- NbSi2 (P6222), Be migration by the vacancy mechanism, on Si's site, paired with a vacancy of Si: PBEsol on r2SCAN geometries (remark: the same calculation in r2SCAN missed its lab check) extrinsic diffusion activation energy (fixed vacancy concentration) 0.96 eV